Simulation summary

| Formula | Space group | Functional | Interband ε<sub>2</sub> at 0.5 eV | Interband ε<sub>2</sub> at 0.75 eV | Interband ε<sub>2</sub> at 1 eV | Interband ε<sub>2</sub> at 1.25 eV | Interband ε<sub>2</sub> at 1.5 eV | Interband ε<sub>2</sub> at 2 eV |
|---|---|---|---|---|---|---|---|---|
| Sc<sub>2</sub>Pd<sub>8</sub>Te | P4/mmm, #123 | r2SCAN meta-GGA | 11 | 12 | 27 | 47 | 38 | 31 |
| CuCo<sub>2</sub>Se<sub>4</sub> | C2/m, #12 | r2SCAN meta-GGA | 18 | 24 | 24 | 25 | 19 | 23 |